First-principles data

1. Co₃SeSn₂O (R3m): DFT (PBEsol) E_f -0.43 eV atom⁻¹
2. VZrSiGe (Pmm2): optB86b-vdW (remark: doubtful: it includes the strain energy of another functional's geometry) E_f -0.40 eV atom⁻¹
3. Ta₄TeSe₇ (P3m1): MACE-MPA-0 (machine-learned potential) (remark: doubtful: it includes the strain energy of another functional's geometry) E_f -0.75 eV atom⁻¹
4. AlBNSb (Cm): r2SCAN meta-GGA (remark: doubtful: it includes the strain energy of another functional's geometry) E_f -0.19 eV atom⁻¹